Computed values

| Crystal | System | Functional | Remark | Result |
|---|---|---|---|---|
| gas-phase abstraction Ru(CH3)Cp(CO)2 + H → Ru(CH2)Cp(CO)2 + H2 | - | PBE0-D3(BJ)//ωB97X-D3(BJ) | the same calculation in ωB97M-V missed its lab check on activation energies | enthalpy barrier at 298 K with respect to the free reactants on the doublet potential energy surface 12.5 kJ/mol |
| bare Ru(0001) surface | full inhibitor layer of (dimethylamino)trimethylsilane (bound by SiMe3(NMe2) → SiC5H14N* + ½ H2), 1.57 nm² periodic slab, molecular surface concentration 1.9 nm⁻² | r2SCAN+rVV10 | this method missed its lab check on layers' densities and losses | total reaction energy of the layer divided by its number of molecules -1.43 eV; re-adsorption reaction energy of the least strongly bound molecule -1.24 eV |